Q: What does HSE06 give for La<sub>Ba</sub> in BaMgO<sub>2</sub> (P4/nmm)?
A: The (+1/0) thermodynamic transition level above the valence band edge is 4.17 eV and the (+1/0) thermodynamic transition level below the conduction band edge is 0.02 eV.

Task: estimate the r2SCAN result for the (001) surface of KNaNdNbO5 (P4/nmm) (ending in half a plane of K over O).
Answer: specific surface energy 0.63 J m⁻²

Q: What does r2SCAN+rVV10 give for the (001) surface of Y6AsP2Te3 (C2/m) (ending in half a plane of Te over 3 Y)?
A: The work function Φ is 4.62 eV.

Q: What does r2SCAN+rVV10 give for TlAgICl (P3m1)?
A: The exfoliation energy (E<sub>exf</sub>) is 40.0 meV/Å², the exfoliation energy is 187 meV/atom, the exfoliation energy E<sub>exf</sub> with the layer frozen at its bulk geometry is 50.2 meV/Å², the electrostatic potential step across the monolayer is 2.85 eV and the monolayer thickness excluding van der Waals radii is 4.08 Å.